formula, symmetry, case, functional, remark, surface energy σ [J m⁻²]
PdCu4, C2/m, "(010) surface, 7.3 Å film", DFT (LDA), doubtful: it includes the strain energy of another functional's geometry, 1.96
calcium palladium manganese germanide CaPdMnGe2, I-4m2, "(100) slab, film thickness 6.2 Å", DFT-r2SCAN, -, 1.24
potassium scandium sulfide KScS2, R-3m, "(11-20) slab, film thickness 9.5 Å", DFT-r2SCAN, -, 0.67
rhodium indium selenide Rh4InSe8, F-43m, "(001) slab, film thickness 5.3 Å", MACE-MPA-0 (machine-learned potential), -, 0.39